{"compound": "clean Si(100)-p(2×2) surface with asymmetric dimers", "system": "surface Si atom (bonded to 2 Si, and to P of the adsorbate; 0.4 Å below the adsorbate-free surface's top heavy atom) beside reacted PCl3 (split into P (on Si) and 3 × Cl (on Si)), areal coverage of 0.85 per square nanometer", "method": "HSE06 ΔSCF on r²SCAN+rVV10 geometries", "remark": "its lab check passed, but had no case like this; other products may be lower", "Si 2p3/2 binding energy (referenced to the vacuum level of the adsorbate-free surface, calibrated to one measured line) [eV]": 104.61, "Si 2p3/2 binding energy shift relative to the substrate peak [eV]": 0.31}